SevenNet-0+D3(BJ) (machine-learned potential) run on Bi2Te2Se (Cm) finished: enthalpy of formation = -0.30 eV/atom; vs experimental value: Bi2Te2Se (R-3m): formation enthalpy -112 kJ/mol
WC run on LiScPdSn (F-43m) (remark: doubtful: it includes the strain energy of another functional's geometry) finished: enthalpy of formation = -0.84 eV/atom
PBEsol run on HfTiSi4 (Pmma) finished: enthalpy of formation = -0.66 eV/atom
LDA run on La2Pt2Ga3Ge3 (C2) (remark: doubtful: it includes the strain energy of another functional's geometry) finished: enthalpy of formation = -0.85 eV/atom
LDA run on GaAl2N2P (P3m1) (remark: doubtful: it includes the strain energy of another functional's geometry) finished: enthalpy of formation = -0.79 eV/atom
r2SCAN+D3(BJ)-ATM run on V5Al3 (I4/mmm) finished: enthalpy of formation = -0.21 eV/atom
r2SCAN+SOC run on YPt2Ge (P6_3/mmc) (remark: doubtful: it includes the strain energy of another functional's geometry) finished: enthalpy of formation = -1.01 eV/atom
optB88-vdW run on Mg2Cd5HgTe8 (Cm) (remark: doubtful: it includes the strain energy of another functional's geometry) finished: enthalpy of formation = -0.49 eV/atom